Computed values

crystal; space group; functional; result
Rb3NaTh2S6; #12; r2SCAN+rVV10; "avg. Bader charge (Rb) 0.80 e; avg. Bader charge (Na) 0.87 e; avg. Bader charge (Th) 2.38 e; avg. Bader charge (S) -1.34 e"
La2AlSn; #38; r²SCAN; "ε″ (interband, 0.5 eV) 15; ε″ (interband, 0.75 eV) 15; ε″ (interband, 1 eV) 21; ε″ (interband, 1.25 eV) 18; ε″ (interband, 1.5 eV) 17; ε″ (interband, 2 eV) 17"
RbTl2VCl5; #71; r2SCAN+U+rVV10; ΔH_f -1.55 eV atom⁻¹
YPSe3S; #2; r2SCAN+rVV10; "bulk/shear modulus ratio 1.67; longitudinal sound velocity 2.94 km/s; transverse acoustic velocity 1.70 km/s; average sound velocity 1.89 km/s; Debye temperature (Θ_D) 188 K; lower limit of lattice thermal conductivity 0.40 W/(m K)"
HfVB4; #191; r²SCAN; "N(E_F) with SOC 0.30 per eV per atom; cohesive energy with SOC 6.78 eV atom⁻¹"
monoclinic Na3YCl6; -; r2SCAN+rVV10; "C11 34.6 GPa; C12 19.4 GPa; C13 14.4 GPa; C22 53.0 GPa; C23 16.3 GPa; C33 40.9 GPa"
K4W2OCl10; #139; r2SCAN+U+rVV10; incompressibility 20 GPa
Sn2TeS6; #162; r2SCAN+rVV10; "hydrostatic pressure coefficient of the energy gap -165 meV/GPa; calculated derivative of the band gap with respect to ln V 4.04 eV; calculated volume deformation potential of the minimum direct band gap 2.68 eV; bulk modulus of elasticity 24.5 GPa"
RbNaI2; #166; r2SCAN+rVV10; "energy above hull (E_hull) 18 meV/atom; cohesive energy per atom 2.79 eV atom⁻¹; mass per unit volume 3.75 g cm⁻³; ΔE_f with SOC -1.559 eV atom⁻¹"
PbSn3S6; P21/m; r2SCAN+rVV10; ΔH_f -0.50 eV atom⁻¹
In3UCl7; #8; r2SCAN+U; mean atomic volume 32.1 Å³/atom
Cs2TlCl3; #167; r2SCAN+rVV10; "V_zz(Cs) -1.08 ×10²¹ V/m²; Cs quadrupolar asymmetry parameter η_Q 0.00; unsigned quadrupole coupling constant (QCC) of Cs 0.090 MHz; frequency of the uppermost Cs NQR line 0.019 MHz; V_zz(Tl) -3.44 ×10²¹ V/m²; Tl quadrupolar asymmetry parameter η_Q 0.00"